| Crystal | Space group | Case | Method | Remark | Result |
|---|---|---|---|---|---|
| MgCd2NiO4 | P3m1 | - | SevenNet-0 (machine-learned potential) | without LO-TO splitting | highest-frequency Γ mode without LO–TO splitting 502 cm⁻¹ |
| intermetallic ScCd₃Ag₄ | Im3̄m | - | PBE | - | total density of states (TDOS) at E_F 0.509 states/eV per atom |
| intermetallic Ni₉GaAl₂ | P4/mmm | - | LDA | - | volume per atom 10.6 Å^3/atom |
| barium strontium manganese oxide BaSrMn₂O₆ | P6̄m2 | - | PBE0 | not the ground state | maximum site-projected spin moment 2.928 Bohr magnetons |
| scandium tantalum carbide ScTaC₂ | R3̄m | +0.8% biaxial strain in the (0001) plane | PBEsol | without LO-TO splitting | highest-frequency Γ mode without LO–TO splitting 706 cm⁻¹ |
| OsCoSb4 | P2/m | -1% biaxial strain in the (001) plane | PBE | - | calculated electronic band gap 0.00 eV |
| GeBiInTe4 | - | sheet | PBEsol | without LO-TO splitting | highest-frequency Γ mode without LO–TO splitting 162 cm⁻¹ |
| Zn₂SSe | P3m1 | -1.2% biaxial strain in the (0001) plane | PBEsol | - | calculated smallest direct gap 1.440 eV |